Simulation summary

According to LC-ωPBE-D3(BJ)/SMD//B3LYP-D4, the cleavage of the Ge-H bond of GeH(SiH<sub>3</sub>)<sub>2</sub>-H (a cluster model of SiGe) by HF with H<sub>3</sub>O⁺ in aqueous solution (explicit solvation by 3 extra waters, 1 molar etchant in preassociated form, direct channel, not via an adduct) (remark: this method missed its lab check) has a ΔG of the reactant complex vs. separated reactants (25 °C) of 33.0 kJ mol⁻¹, a Gibbs energy of the activated complex minus that of the isolated reactants at 25 °C (Ge–F formation and Ge–H rupture with 3-fold hydrogen transfer) of 142.2 kJ mol⁻¹ and a product-complex free energy at 25 °C, referenced to the free reactants of 25.8 kJ mol⁻¹.
According to r2SCAN molecular dynamics, the recoil ejection of HfF from the surface of hydroxylated monoclinic HfO2(001), with 7.6 bridging OH per nm², then modified (added HF: 0.9 per nm²) (kick along the outward normal to the group HfF as a whole, which has 6 Hf-O bonds to the surface and whose Hf lies 1.90 Å below the highest atom, 1.06 nm² cell at 0 K) (remark: not checked against measurements) has an estimated outward kinetic energy E<sub>k</sub> retained by HfFO(OH)<sub>2</sub> after ejection by a recoil of 29.26 eV of 11.95 eV.
At the r2SCAN-D4//PBE0-D3(BJ) level, gaseous IrCl3 shows an energy of the singlet relative to the triplet of 18.7 kJ/mol.
According to harmonic transition-state theory on optB88-vdW//rev-vdW-DF2, the breakup of surface-bound (CH3)2NNH2 into adsorbed N(CH3)2 and NH2 fragments on the (110) face of molybdenum already carrying 10.7 NH per square nanometer (surface cell area 1.12 nm²) (remark: the same calculation in rev-vdW-DF2 missed its lab check on clean surfaces' barriers; may be too fast, as any rise to the separated fragments isn't counted; further bonds break past the saddle) has a log10 of the forward rate constant in s⁻¹ at 200 °C of 5.5, a log10 of the forward rate constant in s⁻¹ at 300 °C of 6.7 and a log10 of the forward rate constant in s⁻¹ at 400 °C of 7.5.
According to harmonic transition-state theory on r2SCAN+rVV10//rev-vdW-DF2, the reaction Ir(C2H4)2(Cp)* + O* → Ir(cyclo[CCHCHCHCH])(C2H4)2* + OH* on Ir(211) (remark: the same calculation in rev-vdW-DF2 missed its lab check on barriers; an adsorbate's ring lies on the surface, and has nearly left its metal; the barrier may be too low, as DFT didn't follow the whole path; the barrier may be far too high, as the path may not begin at the reactant's lowest pose) has a log10 of the forward reaction rate per site in s⁻¹ at unit coverages and 200 °C of -8.7, a log10 of the forward reaction rate per site in s⁻¹ at unit coverages and 300 °C of -5.0, a log10 of the forward reaction rate per site in s⁻¹ at unit coverages and 400 °C of -2.3 and a log10 of the reverse rate coefficient in s⁻¹ per surface site at 300 °C, for unit coverages of the reacting species of -9.7.
According to HSE06, an O-vacancy–H complex near the interface of Hf<sub>0.5</sub>Zr<sub>0.5</sub>O<sub>2</sub> on SiO<sub>2</sub> on Si(001) (at 0.1 Å from interface 2 into a-Hf<sub>0.5</sub>Zr<sub>0.5</sub>O<sub>2</sub> (first SiO<sub>2</sub>/a-Hf<sub>0.5</sub>Zr<sub>0.5</sub>O<sub>2</sub> interface)) (remark: one site in one model; the passivant doesn't stay bonded at the defect; its depth differs with its charge) has a total spin magnetization in charge state -1 of 0.00 μB, a shortest interatomic distance from the H atom to a bonded neighbour, O, charge state -1 of 0.967 Å and an atomic charge of H in the intrinsic atomic orbital basis, charge state -1 of 0.43 e.
According to LC-ωPBE-D3(BJ)/SMD//B3LYP-D4, OH⁻ attack on a Hf(OH)<sub>3</sub>-OHf(OH)<sub>3</sub> cluster representing HfO<sub>2</sub> with Hf–O bond rupture in aqueous medium (explicit solvation by 4 extra waters, 1 molar etchant, hydrolytic mechanism) (remark: this method missed its lab check; includes the metal's uptake of water; the metal may hold too few waters; forms with a further bridge, which can be much lower, were left out) has a ΔG of the reactant complex vs. separated reactants (25 °C) of -152.2 kJ mol⁻¹, an activation free energy ΔG‡ for breaking the Hf-O bond at 25 °C (referenced to infinitely separated reactants) of -93.7 kJ mol⁻¹ and a product-complex free energy at 25 °C, referenced to the free reactants of -131.9 kJ mol⁻¹.
According to r2SCAN+rVV10, a substrate-free ZrO<sub>2</sub> film with a thickness of 8 cation layers, cut parallel to the (011) plane of the polar Pca21 crystal (polar axis [001], NH occupying surface O sites at a coverage of 1 per 38 Å² on each face) (remark: not checked against measurements) has a relative energy of the parent bulk polymorph, referenced to bulk monoclinic P21/c of 34.8 meV per cation.
At the r2SCAN+rVV10 level, the ligand transfer F* + Hacac → acac* + HF, which hands acac to a top Hf atom (originally bonded to 6 F) on HfF<sub>4</sub> surface with (-111) orientation (periodic surface cell, 1.78 nm² in area) shows an atomic charge of the reacting Hf atom at the transition state from Bader analysis of 2.89 e, an atomic charge of the reacting F atom at the transition state from Bader analysis of -0.74 e and an atomic charge of the reacting H atom at the transition state from Bader analysis of 0.68 e.
According to HSE06 on r2SCAN geometries, an O atom (bonded to 3 In; 3.05 Å from the defect) at interstitial H (charge +1; as a hydroxyl; nearest metals Zn at 2.5 Å, In at 2.8 Å, In at 2.9 Å, In at 3.0 Å and In at 3.0 Å) in amorphous In-Ga-Zn-O (In:Ga:Zn = 10:1:1) (remark: such values missed their lab check; a learned potential made the glass; the structure isn't a minimum in HSE06; includes a lasting rearrangement of the glass) has a C_Q(¹⁷O) of 3.75 MHz.
According to PBEsol on HSE06 geometries, Ga on Si's site next to a vacancy of C in 4H-SiC (P63mc) (4H polytype, charge 0, spin 1/2, on the hexagonal site of Si and the quasi-cubic site of C, about Cs symmetry, nucleus: C with 4 Si at 1.87 to 1.89 Å, 1.87 Å from the atom with the most spin, mean of 2 alike) has an isotropic ¹³C hyperfine coupling constant of 23.4 MHz, a dipolar part of the ¹³C hyperfine interaction, (A∥ − A<sub>iso</sub>)/2 of 3.17 MHz and a spin-up minus spin-down electron count in the atom's Voronoi cell of 0.038 electrons.
At the PBEsol level, Ru segregated at the Σ5 (210)[001] symmetric tilt grain boundary in bcc W (0.90 nm² per solute atom) (remark: the same calculation in r2SCAN missed its lab check) shows an energy change on moving the solute from a substitutional site in bulk W to the most stable segregation site of -1.40 eV.
According to PBEsol, polar o-ZrO<sub>2</sub> co-doped on the cation sublattice with La (6.25%) and Mo (3.12%) (0 GPa, one Zr<sub>29</sub>La<sub>2</sub>MoO<sub>64</sub> quasirandom supercell, spatially uniform +P to −P switching, cross-plane oxygen motion through Pbcm) (remark: not checked against measurements) has a polarization switching barrier of 123.6 meV per formula unit, a ΔE between final and initial polarization states, E<sub>final</sub> − E<sub>initial</sub>, with dopants kept on their original sites of 3.9 meV per formula unit and a ferroelectric polarization P<sub>s</sub> along c, half of the total reversal 2P_s of 67.4 μC/cm2.
According to r²SCAN, vacancy-mediated migration of cadmium in cubic cobalt disilicide (No. 225) (occupying the Si lattice site, associated with a missing Si atom) (remark: a structure wasn't relaxed in its final electronic state) has a net atomic charge of Cd from Bader analysis, lowest-energy state of 0.36 e, a Cd magnetic moment in the lowest-energy configuration of 0 μB, a relaxation volume in the lowest-energy state of -1.7 Å³, a d<sub>min</sub>(Cd-Co) in the lowest-energy configuration of 2.51 Å and a d<sub>min</sub>(Cd-Si) in the lowest-energy configuration of 2.70 Å.
According to transition-state theory on PBEsol with r2SCAN+rVV10's prefactor, a single Ir adatom on Ag(111) under 3% of biaxial tension (remark: not checked against measurements; functionals disagree on its spin; only a scale, as the barrier is under 3 kT) has a Γ<sub>hop</sub> per path in the easiest direction at 25 °C of 1.1e+11 s⁻¹, a Γ<sub>hop</sub> per path in the easiest direction at 100 °C of 1.8e+11 s⁻¹, a Γ<sub>hop</sub> per path in the easiest direction at 250 °C of 3.5e+11 s⁻¹ and a Γ<sub>hop</sub> per path in the easiest direction at 400 °C of 5e+11 s⁻¹.
At the HSE06 on r2SCAN geometries level, zinc-doped germanium (Fd-3m) with a substitutional dopant concentration of 6.8×10²⁰ cm⁻³ (1.56 at.%) (periodic dopants in the neutral charge state, undoped r2SCAN lattice vectors, spin-orbit effects omitted, bottom of the conduction band taken at L) (remark: not checked against measurements) shows a hole–dopant scattering potential (rms matrix element × cell volume) for states 0.55 Å⁻¹ apart and 0.38 eV from the band edge of 130 eV Å³.